{"compound": "orthorhombic CoPdF4", "space_group": "#65", "method": "DFT (PBE)", "remark": "doubtful: the run may have ended in a false, metastable or unconverged electronic or spin state", "magnetic moment per atom [μB/atom]": 0.19}
{"compound": "zinc-blende AlP", "space_group": "F-43m", "method": "HSE06@PBE", "theoretical minimum direct band gap [eV]": 4.138, "expt.": "smallest direct gap 3.63 eV (zincblende, at zone centre, extrapolated to 0 K)"}